Simulation summary

crystal, space group, case, functional, QTAIM atomic charge of Sn in the ground state [e], change in Sn Bader charge relative to the perfect crystal [e]
rutile tin(IV) oxide, "P4₂/mnm, no. 136", "Pt-on-Sn substitution (PtSn), charge 0, atom: Sn with 6 O at 2.05 to 2.07 Å, 3.2 Å from the defect", r2SCAN, 2.57, -0.01